I$_4$K$_2$Se (space group I4/mmm) was studied in SevenNet-0 (machine-learned potential), where its volume equals 45 Å³ per atom.

Within MACE-MPA-0 (machine-learned potential), AgOTeY (space group R$\bar{3}$m) is found to have a volume of 21 Å³ per atom.

BiFe$_2$O$_8$Sb (space group Immm) was studied in r²SCAN, where its volume equals 12 Å³ per atom.

Within WC, Ga$_3$Pd$_2$ (space group P$\bar{3}$m1) is found to have a volume of 16 Å³ per atom.